We ran DFT (PBEsol) on BaCaGa4O8 in Imm2 (+1% biaxial strain in the (001) plane) and found that its E_strained − E_unstrained is 1.151 meV per atom and its mean biaxial stress (tension positive) is 1.551 GPa.

When Hf4ZnCdO10 in Amm2 is calculated with r2SCAN meta-GGA, the mass per unit volume is 7.935 g/cc, the nearest-neighbor distance averaged over all atoms is 2.020 Å, the lattice parameter a is 10.72 Å, the b is 3.938 Å, the lattice parameter c is 10.42 Å and the mean distance d_avg of the 6 nearest atoms from the Hf site is 2.087 Å.